AlGaPN [P-4m2, No. 115] by PET-OMAD-S (machine-learned potential) → c44 76.15 GPa, Poisson's ratio (Hill) 0.274, Vickers hardness predicted by an empirical model 9.546 GPa, polycrystalline longitudinal elastic wave velocity vl 7.214 km/s, aggregate shear-wave velocity VS 4.025 km/s, Debye temperature ΘD from the average sound velocity 540.1 K
Rh2CoTi3 [P4/mmm, No. 123] by PET-OMat-S (machine-learned potential) → c44 56.13 GPa, Poisson's ratio (Hill) 0.360, polycrystalline longitudinal elastic wave velocity vl 5.595 km/s, aggregate shear-wave velocity VS 2.619 km/s, Debye temperature ΘD from the average sound velocity 361.0 K
ordered Zn0.5Mg0.5Se0.25Te0.75 [R3m, No. 160] by PET-OMat-S (machine-learned potential) → c44 13.39 GPa, Poisson's ratio (Hill) 0.315, polycrystalline longitudinal elastic wave velocity vl 3.765 km/s, aggregate shear-wave velocity VS 1.956 km/s, Debye temperature ΘD from the average sound velocity 209.4 K
Ag4Rh [I4/m, No. 87] by MACE-MPA-0 (machine-learned potential) → c44 53.67 GPa, maximum phonon frequency at Γ (simulation cell) 152.7 cm⁻¹, Poisson's ratio (Hill) 0.340, polycrystalline longitudinal elastic wave velocity vl 3.816 km/s, aggregate shear-wave velocity VS 1.880 km/s, Debye temperature ΘD from the average sound velocity 243.8 K
ordered HgS0.25Se0.25Te0.5 [P3m1, No. 156] by PBEsol → c44 11.41 GPa, Poisson's ratio (Hill) 0.369, polycrystalline longitudinal elastic wave velocity vl 2.846 km/s, aggregate shear-wave velocity VS 1.296 km/s, Debye temperature ΘD from the average sound velocity 138.9 K
TaNa2CsS4 [I-42m, No. 121] by PBEsol → c44 6.10 GPa, Poisson's ratio (Hill) 0.333, polycrystalline longitudinal elastic wave velocity vl 3.072 km/s, aggregate shear-wave velocity VS 1.538 km/s, Debye temperature ΘD from the average sound velocity 167.6 K
zircon-type CrCaO4, at p = 2.5 GPa by PET-OMAD-S (machine-learned potential) → c44 33.20 GPa, Poisson's ratio (Hill) 0.343, polycrystalline longitudinal elastic wave velocity vl 6.303 km/s, aggregate shear-wave velocity VS 3.085 km/s, Debye temperature ΘD from the average sound velocity 438.0 K
TaRhPtPd [I-4m2] by SevenNet-0 (machine-learned potential) → c44 70.81 GPa, Poisson's ratio (Hill) 0.401, polycrystalline longitudinal elastic wave velocity vl 4.383 km/s, aggregate shear-wave velocity VS 1.786 km/s, Debye temperature ΘD from the average sound velocity 241.3 K
ZrTi2VN4 [R3m] by PET-OMAD-S (machine-learned potential) → c44 185.7 GPa, Poisson's ratio (Hill) 0.273, polycrystalline longitudinal elastic wave velocity vl 8.549 km/s, aggregate shear-wave velocity VS 4.780 km/s, Debye temperature ΘD from the average sound velocity 743.6 K
HfNbCGa [P63mc] by MACE-MPA-0 (machine-learned potential) → c44 104.9 GPa, Poisson's ratio (Hill) 0.259, polycrystalline longitudinal elastic wave velocity vl 5.293 km/s, aggregate shear-wave velocity VS 3.018 km/s, Debye temperature ΘD from the average sound velocity 399.6 K
ordered ZnSe0.75Te0.25 [I-42m, No. 121] by Stillinger-Weber (force field) → c44 38.90 GPa, Poisson's ratio (Hill) 0.302, polycrystalline longitudinal elastic wave velocity vl 4.660 km/s, aggregate shear-wave velocity VS 2.483 km/s, Debye temperature ΘD from the average sound velocity 285.1 K
ZnAgNiSr [R3m, No. 160] by MACE-MPA-0 (machine-learned potential) → c44 14.58 GPa, Poisson's ratio (Hill) 0.295, polycrystalline longitudinal elastic wave velocity vl 3.530 km/s, aggregate shear-wave velocity VS 1.903 km/s, Debye temperature ΘD from the average sound velocity 224.0 K